* monoclinic H2 O5 V2 in No. 12: r2SCAN+U+rVV10 b-axis hole effective mass 1.6 m0, m_h* along c 4.9 m0
* monoclinic S3 Y4 in No. 12: DFT (r2SCAN) Y 4d PDOS per atom integrated over occupied states 2.2, S 3p PDOS per atom integrated over occupied states 4.6, barycentre of the filled part of the S 3p band referenced to the Fermi energy -5.43 eV